Simulation summary

Calculations on Se<sub>2</sub>Zr [P6<sub>3</sub>/mmc, #194] with M08-SO yield a calculated max. energy gap near E<sub>F</sub> of 2.538 eV and a calculated HOMO-LUMO gap of 2.538 eV. As measured, Se2Zr (1T, P-3m1) has a band gap of 1.1 eV.
Calculations on the (10-10) face of KSbSr [P6<sub>3</sub>/mmc, #194] (10.0-Å-thick slab) with r²SCAN+D3(BJ)-ATM+SOC (remark: doubtful: it includes the strain energy of another functional's geometry) yield a surface energy σ of 1.00 J/m².
Calculations on a freestanding sheet of In<sub>2</sub>Sb<sub>2</sub>Se<sub>3</sub>Te<sub>3</sub> [P1, #1] (1 monolayer) with r²SCAN+D3(BJ) (remark: doubtful) yield a work function of 5.44 eV.
Calculations on the (0 1 0) face of Ca<sub>3</sub>Ge<sub>4</sub>Zn<sub>2</sub> [C2/m, #12] (6.3-Å-thick slab) with HSE yield a work function of 3.76 eV.
With rVV10, we obtain for a freestanding sheet of Cl<sub>2</sub>Ni [P6<sub>3</sub>mc, #186] (2L) a hole effective mass (harmonic mean over directions) of 0.885 m_0 and a largest local magnetic moment (spin contribution) of 1.490 Bohr magnetons.
With GGA-PBEsol, we obtain for CeY2Cd9 [Immm] a D<sub>calc</sub> of 8.310 g cm⁻³, an average nearest-neighbor distance of 3.035 Å, a lattice parameter a of 5.001 Å, a lattice parameter b of 7.084 Å, a unit cell dimension c of 15.00 Å and a mean nearest-neighbour (NN) distance of cerium for a coordination number of 8 of 3.101 Å.
Calculations on a Sr dopant on a Ca site in AuCaIn<sub>2</sub> [Cmcm, #63] (substitution level 1/8) with GGA-PBEsol yield a near-Fermi-level density of states (DOS, window half-width ≈ 0.4 eV) of 0.330 states/eV per atom.
With SG4, we obtain for the (1 0 0) face of Mg<sub>2</sub>Sr<sub>3</sub>Zn<sub>7</sub> [C2/m, #12] (9.3-Å-thick slab) a near-Fermi-level density of states (DOS, window half-width ≈ 0.2 eV) of 0.587 states/eV per atom.
Calculations on Sc2TiO5 [Cmc21] with PBEsol+DMFT yield a highest long-lived on-site d-electron moment in the paramagnetic (PM) phase of 0.000 Bohr magnetons and a max. instantaneous d moment of 1.166 Bohr magnetons.
Calculations on a neutral interstitial Ar atom in FeGe<sub>3</sub>Ir<sub>4</sub>La<sub>2</sub> [P-4m2, #115] (30 atoms per supercell) with GGA-PBEsol (remark: not the ground state) yield a near-Fermi-level density of states (DOS, window half-width ≈ 0.4 eV) of 0.562 states/eV per atom, an electron spin polarization in an energy window around E<sub>F</sub> of -7.28 %, a cell spin magnetic moment of 6.016 Bohr magnetons and a largest local magnetic moment (spin contribution) of 2.612 Bohr magnetons.
With HSE, we obtain for the (1 0 0) face of Cl<sub>2</sub>H<sub>2</sub>MnO [Pnma, #62] (13.3-Å-thick slab) a distance between the top and bottom atomic planes of the slab of 13.43 Å and a minimum atomic pair distance r<sub>min</sub> of 0.957 Å.
With r²SCAN, we obtain for an In dopant on a Pb site in BrIPb [Pnma, #62] (substitution level 1/8) a cell spin magnetic moment of 1 Bohr magnetons and a largest local magnetic moment (spin contribution) of 0.322 Bohr magnetons.
Calculations on the (10-10) face of C14 Fe<sub>2</sub>Hf [P6<sub>3</sub>/mmc, #194] (12.6-Å-thick slab) with r²SCAN+rVV10 yield a work function of 4.03 eV.
With HSE06+D3, we obtain for a freestanding sheet of Bi<sub>3</sub>S<sub>4</sub>Sb<sub>3</sub>Te<sub>5</sub> [P1, #1] (2L) a calculated band-gap energy of 0.71 eV.
Calculations on the (0 0 1) face of IrZr [Cmcm, #63] (4.3-Å-thick slab) with r²SCAN yield a calculated band-gap energy of 0.00 eV.
Calculations on a (10-10) film of La6GaSn2 (about 7 Å thick (on the ordered crystal's own axes)) with HSEsol yield a near-Fermi-level density of states (DOS, window half-width ≈ 0.2 eV) of 0.973 states/eV per atom.
Calculations on CMgNiRh<sub>2</sub> [P4/mmm, #123] with r²SCAN yield a lattice parameter a of 4.045 Å and a unit cell dimension c of 3.763 Å.
With MS1, we obtain for the (1 0 1) face of Ru<sub>3</sub>Si<sub>2</sub>W [P4/mmm, #123] (11.0-Å-thick slab) (remark: doubtful: it includes the strain energy of another functional's geometry) a surface energy σ of 3.04 J/m².
With HSE, we obtain for the (1 0 0) face of Au<sub>2</sub>Lu<sub>2</sub>Sn [P4<sub>2</sub>/mnm, #136] (11.6-Å-thick slab) a work function of 3.67 eV.
With r²SCAN, we obtain for the (010) surface of Sc2Pt4AlGe [Amm2] (8.8 Å film) a work function of 4.06 eV.
With GGA-PBEsol, we obtain for the (0 0 1) face of MgO<sub>6</sub>Si<sub>2</sub>Sn [C2/c, #15] (10.3-Å-thick slab) a conduction band minimum below the vacuum level of 3.02 eV.
Calculations on a (010)-oriented slab of InPt<sub>5</sub> (≈8-Å-thick layer, film plane {110} in the underlying cubic frame, outermost Pt exchanged for Pd) with HISS yield a calculated band-gap energy of 0.00 eV.
Calculations on a neutral N vacancy in PbC2N2S2 [C2/c] (28-atom cell) with revTPSS yield a cell spin magnetic moment of 1 Bohr magnetons and a largest local magnetic moment (spin contribution) of 0.184 Bohr magnetons.
With r²SCAN, we obtain for neutral interstitial La in LaSc<sub>3</sub>Zn<sub>4</sub> [P4/mmm, #123] (32-site supercell, all Δμ = 0 relative to the elemental phases) an E<sub>f</sub> of 3.30 eV.